Calculated properties

## dissociation of adsorbed RuCl₄ into RuCl₃* and Cl* on the Ru/Si-terminated (110) surface of CsCl-type RuSi at a H precoverage of 12.3 nm⁻², supercell area of 0.97 nm²
RPBE//rev-vdW-DF2 results
remark: the surface itself rearranges; the layer rearranges into a higher form than its reference, and a lower one may exist; the saddle has no imaginary mode on a rigid slab; the reactant is unbound in this method, so this means little; the top lies below the separated reactants or products
activation barrier from the adsorbed reactant: -0.14 eV

## Zr(NMe2)4 adsorbed on fluorinated rutile SnO2(110), with 4.7 terminal F and 4.7 bridging F per nm², molecularly adsorbed at 0.78 per nm²
r²SCAN+rVV10 results
remark: a lower structure may have been missed; at best metastable, as a reacted form is lower in r2SCAN+rVV10
nonlocal dispersion term of the adsorption energy: -0.83 eV

## an O vacancy near the interface of Al2O3 on Si(001), 6.7 Å into the amorphous Al2O3 from interface 2, the lower (001) face of Si against Al2O3, at a site bonded to 3 Al
DFT-r2SCAN results
remark: one site in one model; shallow levels aren't counted; a lower structure may be missing
stable charge with the Fermi level at the VBM of Si: 2 e
stable charge with the Fermi level at the CBM of Si: 1 e

## gaseous GaBr3(py), name: tribromo(pyridine)gallium
G0W0@ωB97X-D3(BJ)//ωB97X-D3(BJ) results
remark: not checked against measurements
binding energy of occupied level 14 (counted from the highest, with levels of like energy grouped): 17.7 eV
binding energy of occupied level 15 (counted from the highest, with levels of like energy grouped): 19.3 eV
binding energy of occupied level 16 (counted from the highest, with levels of like energy grouped): 22.0 eV
binding energy of occupied level 17 (counted from the highest, with levels of like energy grouped): 23.1 eV
binding energy of occupied level 18 (counted from the highest, with levels of like energy grouped): 23.6 eV
binding energy of occupied level 19 (counted from the highest, with levels of like energy grouped): 25.8 eV

## amorphous oxide with a metal composition of In:Ga:Zn = 1:2:1, Ga atom (bonded to 5 O at 1.85 to 2.15 Å), pristine, quenched model 7
DFT-r2SCAN results
remark: such values missed their lab check; a learned potential made the glass
quadrupole coupling C_Q of ⁷¹Ga: -22.9 MHz
field-gradient asymmetry η: 0.88

## intermediate in the gas-phase ligand-exchange reaction Ni(CH₃)Cl + Al(CH₃)₃ → Ni(CH₃)₂ + Al(CH₃)₂Cl, spin triplet, original bonds retained alongside the new ones
ωB97X-D3(BJ) results
Al-Cl distance (bond that the reaction forms): 2.27 Å
Al-Cl Mayer bond order (bond that the reaction forms): 0.67

## amorphous Al₂O₃ with 7.2 F atoms/nm², O atom (bonded to C) of intact adsorbed CO2, adsorbate coverage of 0.90 per nm²
r²SCAN ΔSCF on r²SCAN+rVV10 geometries results
remark: its lab check passed, but had no case like this; one small patch, and a learned potential made the glass; the surface is metastable, as it has a lower form; less sure, as electrons probably drifted into a level that the hole pulls down
core-level O 1s binding energy (from the vacuum level of the adsorbate-free surface, calibrated to one measured line): 542.37 eV
core-level O 1s binding-energy shift (relative to the substrate's own line): 4.65 eV
final-state (screening) part of the O 1s shift (relative to the substrate's own line): 1.52 eV

## β-Si₃N₄ [P6₃/m, #176], C–Ge complex (C_Si–Ge_Si), lowest-energy configuration for each charge state
DFT-HSE06 results
remark: not checked against measurements
lowest principal value of the elastic dipole (positive if it expands the crystal) (charge 0): -12.5 eV
middle principal value of the elastic dipole (positive if it expands the crystal) (charge 0): -12.2 eV
highest principal value of the elastic dipole (positive if it expands the crystal) (charge 0): -10.4 eV

## Hf₀.₅Zr₀.₅O₂ (polar orthorhombic, No. 29) doped with Al and Mo on 12.5% and 6.25% of the cation sites respectively, fully relaxed, single Hf₁₃Zr₁₃Al₄Mo₂O₆₄ SQS
r²SCAN+rVV10 results
remark: not checked against measurements
mean optical permittivity: 4.90

## amorphous In-Ga-Zn oxide (In:Ga:Zn = 2:3:1), Ga atom (bonded to 4 O; 3.42 Å from the defect) at an O vacancy with one H 3.4 Å away (charge -1; as H on metal; the missing O was bonded to 2 In, 1 Ga and 1 Zn; the metals nearest to the vacant site are In at 1.5 Å, In at 1.8 Å, In at 2.6 Å, In at 2.8 Å and Ga at 3.4 Å)
LAK on r²SCAN geometries results
remark: such values missed their lab check; a learned potential made the glass; metals trap two of the electrons, and in HSE06 such forms are almost never as stable as charge +1; the sign means little, as η is near 1
quadrupole coupling C_Q of ⁷¹Ga: -14.7 MHz

## 1T-HfS₂ [P-3m1, #164], interstitial Ru atom
DD-RSH-CAM results
remark: a lower state may be missing; a charge may not be stable; a further charge may be stable; this method missed its lab check
lowest stable charge: -1 e

## As_Ga substitutional defect near the Al₂O₃/In₀.₅Ga₀.₅As(001) interface (cation-terminated In₀.₅Ga₀.₅As face), 9.3 Å into the In0.5Ga0.5As from interface 2, the lower cation-terminated (001) face of In0.5Ga0.5As against Al2O3, at a site bonded to 4 As
HISS results
remark: one site in one model; shallow levels aren't counted
stable charge with the Fermi level at the VBM of In0.5Ga0.5As: 2 e
stable charge with the Fermi level at the CBM of In0.5Ga0.5As: 0.00 e

## gaseous GaHI, name: hydridoiodogallium
G0W0@ωB97X-D3(BJ)//ωB97X-D3(BJ) results
remark: not checked against measurements
binding energy of occupied level 7 (counted from the highest, with levels of like energy grouped): 15.0 eV
binding energy of occupied level 8 (counted from the highest, with levels of like energy grouped): 21.0 eV
binding energy of occupied level 9 (counted from the highest, with levels of like energy grouped): 27.0 eV

## a bilayer of GaSe-type Ga2SSe (S-Ga-Ga-Se from the bottom) on GaSe-type Ga2SSe (Se-Ga-Ga-S from the bottom) in AbbA BccB stacking, sites lettered from the bottom, anions in capitals
DFT (LDA) results
remark: not checked against measurements
valence band maximum relative to the vacuum above: -5.735 eV
conduction band minimum relative to the vacuum above: -3.976 eV

## Si, Ga–Ga complex (Ga_Si–Ga_Si), net spin moment: 0 μB for charge 0, 1 μB for charge -1
HISS results
remark: such values missed their lab check
emission width at 0 K (electron capture at charge 0): 0.19 eV
emission width at 0 K (hole capture at charge -1): 0.15 eV

## InGaZnO₄ [P2/m, #10], N–N complex (N_O–N_O), Ga and Zn ordered in rows, charge -1, spin 1/2, on the O site with 2 Ga and 2 Zn at a mean 2.03 Å and the O site with 2 Ga and 2 Zn at a mean 2.03 Å, about C1 symmetry, nucleus: O with 1 Ga at 1.84 Å and 2 Zn at 1.92 to 2.02 Å, 2.83 Å from the atom with the most spin
PBEsol on HSE06 geometries results
remark: the sign means little, as η is near 1
quadrupole coupling eQVzz/h of ¹⁷O: 3.96 MHz

## a single Ni adatom on 4H-SiC(0001), with one H on each top Si atom
DFT-PBEsol results
remark: the same calculation in r2SCAN+rVV10 missed its lab check on barriers
hopping diffusion barrier in the easiest direction: 0.633 eV

## dissociation of adsorbed Si₃H₈ into adsorbed SiH₃SiH₂ and SiH₃ on the Si-terminated (112) surface of tetragonal MoSi₂ carrying 9.7 CO per nm², supercell area of 1.24 nm²
optB88-vdW//rev-vdW-DF2 results
remark: the same calculation in rev-vdW-DF2 missed its lab check on clean surfaces' barriers; the surface itself rearranges; the layer rearranges into a lower form than its reference; the layer has a lower arrangement that the search missed; counts from the reactant's rearranged layer; may include a further rebuilding of the surface; only an estimate, as no saddle converged
activation barrier from the adsorbed reactant: 2.90 eV

## InP, antisite In on the P sublattice, lowest-energy configuration for each charge state
DFT-HSE06 results
remark: the spin is unsure
transition level above the valence band top at a hydrostatic volume change of -1.5% (0/-1): 0.996 eV
transition level above the valence band top at a hydrostatic volume change of +1.5% (0/-1): 0.989 eV
transition level above the valence band top at -2% biaxial strain in the (001) plane in the most favourable orientation (0/-1): 0.979 eV
transition level above the valence band top at +2% biaxial strain in the (001) plane in the most favourable orientation (0/-1): 0.832 eV
transition level above the valence band top at -1% strain under uniaxial stress along [110] in the most favourable orientation (0/-1): 0.913 eV
transition level above the valence band top at +1% strain under uniaxial stress along [110] in the most favourable orientation (0/-1): 0.980 eV

## otherwise H-covered Si0.25Ge0.75(001)-2×1, strained to the lattice of Si (−3.0%), reaction Ge2H6(g) → GeH3* + GeH3* (dissociative adsorption) at the two atoms of one dimer (bare Si and bare Si), 2.36 nm² cell
r²SCAN+rVV10 results
remark: not checked against measurements; one random arrangement of the alloy
adsorption energy before reaction (negative if bound): -0.55 eV
reaction energy (from the separated reactants to the product): -2.64 eV

## gaseous IrF6, name: iridium hexafluoride
binary-encounter-Bethe (BEB) theory on G0W0 levels//ωB97X-D3(BJ) results
remark: not checked against measurements
total electron-impact ionization cross section at 15 eV: 0.0522 Å²
total electron-impact ionization cross section at 20 eV: 1.36 Å²
total electron-impact ionization cross section at 30 eV: 4.91 Å²
total electron-impact ionization cross section at 50 eV: 8.85 Å²
total electron-impact ionization cross section at 70 eV: 10.6 Å²
total electron-impact ionization cross section at 100 eV: 11.5 Å²

## a-Ga-Zn-O (cation ratio Ga:Zn = 1:1), O atom (bonded to 2 Ga and 1 Zn; 2.49 Å from the defect) at interstitial H (charge +1; as a hydroxyl; nearest metals Zn at 2.4 Å, Ga at 2.4 Å, Zn at 2.4 Å, Ga at 2.6 Å and Zn at 3.0 Å)
LAK on r²SCAN geometries results
remark: such values missed their lab check; a learned potential made the glass
quadrupole coupling C_Q of ¹⁷O: 5.27 MHz

## BeO in the flat-layer P6_3/mmc-type hexagonal structure (planarity imposed), 41.7% of cation sites occupied by Mg, fully relaxed, single Be₂₈Mg₂₀O₄₈ SQS
DFT (LDA) results
remark: not checked against measurements
energy relative to the wurtzite phase: 168.6 meV per formula unit

## a-Ga-Zn-O (cation ratio Ga:Zn = 5:1), H atom (neighbours Ga at 1.69 Å (which has 3 O), Ga at 1.78 Å (4 O), Ga at 2.10 Å (3 O); nearest O at 2.46 and 2.48 Å) at an O vacancy holding one H (charge 0; as H on metal; the missing O was bonded to 3 Ga; nearest metals Ga at 1.6 Å, Ga at 1.7 Å, Ga at 2.3 Å, Ga at 3.3 Å and Ga at 3.4 Å)
HSE06 on r²SCAN geometries results
remark: not checked against measurements; a learned potential made the glass; this form is never the stable one in HSE06
isotropic ¹H hyperfine coupling: 266 MHz
principal ¹H hyperfine value (smallest in size): 257 MHz
principal ¹H hyperfine value (middle in size): 258 MHz
principal ¹H hyperfine value (largest in size): 285 MHz